Computed values

HSE06 gives orthorhombic MgVSiO4 in Imma a calculated E_g of 3.93 eV. r²SCAN gives orthorhombic BaTiP2 in Cmme a calculated E_g of 0.00 eV. r²SCAN predicts that monoclinic AgCuF4 in P21 has a calculated E_g of 0.52 eV. r2SCAN+rVV10 predicts that FeBi in P-1 has a calculated E_g of 0.00 eV. r2SCAN+rVV10 gives monoclinic CsSb in P21/c a calculated E_g of 0.80 eV. As measured, CsSb (P212121) has a band gap of 0.8 eV. r2SCANh gives rhombohedral Ba3Lu2Bi2O11 in R-3m a calculated E_g of 2.38 eV. r²SCAN gives tetragonal CoSiO4 in I-4 a calculated E_g of 1.30 eV. r2SCAN+rVV10 predicts that rhombohedral AgGaSn2Bi4 in R3m has a calculated E_g of 0.00 eV. r2SCAN+rVV10 gives hexagonal MgBeC in P63/mmc a calculated E_g of 0.70 eV. r2SCANh predicts that zinc-blende GaAs in F-43m has a calculated E_g of 1.49 eV. In experiments on it, the band gap is 1.4 eV (cubic, 298 K). r²SCAN gives Ti4MnGa3 in P4/mmm a calculated E_g of 0.00 eV. HSE06 predicts that orthorhombic PdZnP2 in Pca21 has a calculated E_g of 0.00 eV.